Simulation summary

## SnPb3Se2Te2 [#8]
PBEsol results
E_form: -0.4 eV atom⁻¹

## Ta2NbSi2 [P4/mbm]
r2SCAN results
E_form: -0.6 eV atom⁻¹

## Ta2AlLaO8 [#3]
LDA results
remark: doubtful: it includes the strain energy of another functional's geometry
E_form: -3.3 eV atom⁻¹

## ZnPtHf [#189]
r2SCAN-L results
remark: doubtful: it includes the strain energy of another functional's geometry
E_form: -0.8 eV atom⁻¹

## Co2AsTe2 [#194]
r2SCAN+D3(BJ) results
E_form: -0.2 eV atom⁻¹

## SnAl2MgAs4 [#121]
HSE06 results
E_form: -0.5 eV atom⁻¹

## BaSr2TeS2 [Cc]
r2SCAN results
E_form: -2.3 eV atom⁻¹

## InCu3Se4 [#121]
SevenNet-0 (machine-learned potential) results
E_form: -0.3 eV atom⁻¹

## Y6S3Te5Se [#8]
r2SCAN+D3(BJ) results
E_form: -1.9 eV atom⁻¹

## YLuO4 [#8]
HSE06 results
E_form: -3.1 eV atom⁻¹

## Cs2AgRhF6 [Fm-3m]
MS1 results
remark: doubtful: it includes the strain energy of another functional's geometry
E_form: -2.1 eV atom⁻¹

## AgCu3 [P4/nmm]
r2SCAN results
E_form: 0.1 eV atom⁻¹